## glassy MgAl$_{2}$O$_{4}$, reaction Mg-O + HF → Mg-F + H-O of one molecule with one Mg-O bond, bond length 2.2 Å (representative site), attacked Mg bonded to 5 O, leaving O bonded to 2 Al and 2 Mg, angles to the bond 90°, 95° and 106°, prior to molecule arrival
r²SCAN+rVV10 results
remark: a learned potential made the glass
Bader charge of the attacked Mg: 1.68 e
Bader charge of the leaving O: -1.67 e